DFT results

compound & space group & system & functional & result \\
\hline
In$_{2}$Al$_{2}$AsSb$_{3}$ (010) surface & P1 & 11.0 Å film & DFT-r2SCAN & IP 4.96 eV \\
GdSi & Pnma & (010) surface, 7.7 Å film & DFT-r2SCAN & γ$_{surf}$ 1.11 J/m^2 \\
AgNi$_{2}$GaF$_{8}$ (silver nickel gallium fluoride) & Cmmm & neutral missing F atom (v$_{F}$) (4-fold site), 24-atom cell & r2SCAN50 & computed largest energy gap near the Fermi level 4.197 eV; computed energy gap between occupied and unoccupied states 4.197 eV; net μ$_{spin}$ per cell 7 μB; largest local spin magnetic moment μ$_{spin}$ 1.867 μB \\
Sc$_{2}$ZrZn intermetallic & - & film, in (110) orientation,, about 9 Å thick (on the ordered crystal's own axes), with Al for the outermost Sc & DFT-PBEsol & WF 3.76 eV \\